tetragonal TcK4O5 [I4] was studied in r²SCAN, where its depth of the other spin channel's band edge below the valence band maximum equals 1.45 eV and its CBM offset between the two spin channels equals 0.32 eV. trigonal SnCrSbO6 [P-31c] was studied in r²SCAN+U, where its mean atoms-in-molecules (AIM) charge on Cr equals 1.89 e, its mean atoms-in-molecules (AIM) charge on Sn equals 2.64 e, its mean atoms-in-molecules (AIM) charge on Sb equals 3.08 e and its mean atoms-in-molecules (AIM) charge on O equals -1.27 e.